Simulation summary

Calculations on V2FeIr3 (space group Cmmm) with DFT (PBEsol) yield a bulk modulus B0 of 284 GPa.

Calculations on Pb2TiSnO6 (space group Pmm2) with MACE-MPA-0+D3(BJ) (machine-learned potential) yield a lowest q = 0 optical phonon frequency ν_opt (minus sign if imaginary) of -48.07 cm-1.